Calculated properties

With PBEsol, we obtain for the point defect Pt_Pd (site 1 of 2) in Fe-Co-Pd compound Fe2CoPd in P4/mmm (16.7% Pt) a DOS within ~0.4 eV of E_F of 0.828 states/eV per atom, an electron spin polarization in an energy window around E_F of -59.54 %, a total spin magnetic moment of the cell of 46.21 μ_B and a largest atomic spin magnetic moment of 3.011 μ_B.
With r2SCAN, we obtain for the (111) face of Sr-Tl compound SrTl3 in Pm-3m (16.9 Å film) (remark: doubtful: the cells may differ in a second way, such as a distortion that only some of them made, so their differences needn't come from the stated change) an average nearest-neighbor distance ⟨d_NN⟩ of 3.389 angstrom, a geometric slab thickness excluding atomic radii of 14.55 angstrom and a closest atom–atom distance of 3.360 angstrom.